Task: estimate the DFT (r2SCAN) result for orthorhombic Na4Zn3S5 in Pnma, no. 62.
Answer: net spin moment 0.00 μB/atom